Simulation summary

rhombohedral BaTiO3, F at an interstitial site
functional: HSE06
remark: the guest may have taken a host atom's site; this charge state isn't settled
d_NN(F–Ti) at q = +3: 2.04 Å